First-principles data

Within r2SCAN meta-GGA, orthorhombic ordered PtGe0.5Si0.5 in #26 is found to have an ω_p of 4.47 eV, an rms electron group velocity at E_F of 7.37 ×10⁵ m/s, an interconnect figure of merit ρλ of 19.4 ×10⁻¹⁶ Ω m², a plasma frequency along the direction where it is lowest of 4.01 eV, a ħω_p (max) of 4.73 eV and a product of bulk resistivity and mean free path (ρ_0λ) along the optimal axis of 17.7 ×10⁻¹⁶ Ω m².
tetragonal Sr2Pd4AgSn3 in #115 was studied in r2SCAN meta-GGA, where its ω_p equals 4.76 eV, its rms electron group velocity at E_F equals 6.60 ×10⁵ m/s, its interconnect figure of merit ρλ equals 14.6 ×10⁻¹⁶ Ω m², its plasma frequency along the direction where it is lowest equals 3.63 eV, its ħω_p (max) equals 5.24 eV and its product of bulk resistivity and mean free path (ρ_0λ) along the optimal axis equals 12.0 ×10⁻¹⁶ Ω m².
tetragonal Sc9InAl2 in #123 was studied in r2SCAN meta-GGA, where its ω_p equals 2.52 eV, its rms electron group velocity at E_F equals 2.86 ×10⁵ m/s, its interconnect figure of merit ρλ equals 24.6 ×10⁻¹⁶ Ω m², its plasma frequency along the direction where it is lowest equals 2.19 eV, its ħω_p (max) equals 2.67 eV and its product of bulk resistivity and mean free path (ρ_0λ) along the optimal axis equals 22.2 ×10⁻¹⁶ Ω m².
tetragonal La2Mn3FeGe4 in #115 was studied in r2SCAN meta-GGA, where its ω_p equals 1.16 eV, its rms electron group velocity at E_F equals 1.71 ×10⁵ m/s, its interconnect figure of merit ρλ equals 70.5 ×10⁻¹⁶ Ω m², its plasma frequency along the direction where it is lowest equals 0.61 eV, its ħω_p (max) equals 1.36 eV and its product of bulk resistivity and mean free path (ρ_0λ) along the optimal axis equals 51.0 ×10⁻¹⁶ Ω m².
Within r2SCAN meta-GGA, orthorhombic Nb4Ge2C in #55 is found to have an ω_p of 3.00 eV, an rms electron group velocity at E_F of 3.32 ×10⁵ m/s, an interconnect figure of merit ρλ of 21.6 ×10⁻¹⁶ Ω m², a plasma frequency along the direction where it is lowest of 2.60 eV, a ħω_p (max) of 3.56 eV and a product of bulk resistivity and mean free path (ρ_0λ) along the optimal axis of 18.5 ×10⁻¹⁶ Ω m².
Within r2SCAN meta-GGA, tetragonal Sr2NiRh3Ga4 in #115 is found to have an ω_p of 3.74 eV, an rms electron group velocity at E_F of 5.01 ×10⁵ m/s, an interconnect figure of merit ρλ of 18.4 ×10⁻¹⁶ Ω m², a plasma frequency along the direction where it is lowest of 3.03 eV, a ħω_p (max) of 4.04 eV and a product of bulk resistivity and mean free path (ρ_0λ) along the optimal axis of 15.7 ×10⁻¹⁶ Ω m².
La3Sn in Pm-3m was studied in r2SCAN meta-GGA, where its ω_p equals 4.01 eV, its rms electron group velocity at E_F equals 3.92 ×10⁵ m/s, its interconnect figure of merit ρλ equals 12.8 ×10⁻¹⁶ Ω m² and its transport spin polarization P_t equals -11 %.
Within r2SCAN meta-GGA, orthorhombic Ba6MgAg5 in #65 is found to have an ω_p of 3.38 eV, an rms electron group velocity at E_F of 3.85 ×10⁵ m/s, an interconnect figure of merit ρλ of 18.0 ×10⁻¹⁶ Ω m², a plasma frequency along the direction where it is lowest of 3.15 eV, a ħω_p (max) of 3.70 eV and a product of bulk resistivity and mean free path (ρ_0λ) along the optimal axis of 15.7 ×10⁻¹⁶ Ω m².
Sr2CaRuO6 in P21/c was studied in r2SCAN meta-GGA, where its ω_p equals 0.81 eV, its rms electron group velocity at E_F equals 0.86 ×10⁵ m/s, its interconnect figure of merit ρλ equals 69.6 ×10⁻¹⁶ Ω m², its plasma frequency along the direction where it is lowest equals 0.71 eV, its ħω_p (max) equals 0.91 eV and its product of bulk resistivity and mean free path (ρ_0λ) along the optimal axis equals 59.5 ×10⁻¹⁶ Ω m².
Within r2SCAN meta-GGA, orthorhombic NiCu6Au5 in #65 is found to have an ω_p of 6.59 eV, an rms electron group velocity at E_F of 9.38 ×10⁵ m/s, an interconnect figure of merit ρλ of 11.1 ×10⁻¹⁶ Ω m², a plasma frequency along the direction where it is lowest of 6.28 eV, a ħω_p (max) of 7.07 eV and a product of bulk resistivity and mean free path (ρ_0λ) along the optimal axis of 10.0 ×10⁻¹⁶ Ω m².
Within r2SCAN meta-GGA, G-phase Ti6Ni16Ge7 is found to have an ω_p of 1.99 eV, an rms electron group velocity at E_F of 1.80 ×10⁵ m/s and an interconnect figure of merit ρλ of 24.5 ×10⁻¹⁶ Ω m².
Within r2SCAN meta-GGA, orthorhombic MnAg2Zn4 in #65 is found to have an ω_p of 6.90 eV, an rms electron group velocity at E_F of 9.24 ×10⁵ m/s, an interconnect figure of merit ρλ of 10.8 ×10⁻¹⁶ Ω m², a plasma frequency along the direction where it is lowest of 6.71 eV, a ħω_p (max) of 7.02 eV and a product of bulk resistivity and mean free path (ρ_0λ) along the optimal axis of 10.4 ×10⁻¹⁶ Ω m².
orthorhombic Y2AlSi2 in #71 was studied in r2SCAN meta-GGA, where its ω_p equals 4.01 eV, its rms electron group velocity at E_F equals 5.20 ×10⁵ m/s, its interconnect figure of merit ρλ equals 17.7 ×10⁻¹⁶ Ω m², its plasma frequency along the direction where it is lowest equals 3.11 eV, its ħω_p (max) equals 5.10 eV and its product of bulk resistivity and mean free path (ρ_0λ) along the optimal axis equals 11.8 ×10⁻¹⁶ Ω m².
Within r2SCAN meta-GGA, Ca3AgGa2 in Cmmm is found to have an ω_p of 5.50 eV, an rms electron group velocity at E_F of 7.36 ×10⁵ m/s, an interconnect figure of merit ρλ of 12.9 ×10⁻¹⁶ Ω m², a plasma frequency along the direction where it is lowest of 5.33 eV, a ħω_p (max) of 5.69 eV and a product of bulk resistivity and mean free path (ρ_0λ) along the optimal axis of 11.4 ×10⁻¹⁶ Ω m².
CrB-type LuGa was studied in r2SCAN meta-GGA, where its ω_p equals 3.79 eV, its rms electron group velocity at E_F equals 4.76 ×10⁵ m/s, its interconnect figure of merit ρλ equals 17.2 ×10⁻¹⁶ Ω m², its plasma frequency along the direction where it is lowest equals 3.15 eV, its ħω_p (max) equals 4.29 eV and its product of bulk resistivity and mean free path (ρ_0λ) along the optimal axis equals 13.4 ×10⁻¹⁶ Ω m².
monoclinic Pd8SnSi2 in #12 was studied in r2SCAN meta-GGA, where its ω_p equals 5.10 eV, its rms electron group velocity at E_F equals 6.59 ×10⁵ m/s, its interconnect figure of merit ρλ equals 13.1 ×10⁻¹⁶ Ω m², its plasma frequency along the direction where it is lowest equals 4.02 eV, its ħω_p (max) equals 5.74 eV and its product of bulk resistivity and mean free path (ρ_0λ) along the optimal axis equals 10.7 ×10⁻¹⁶ Ω m².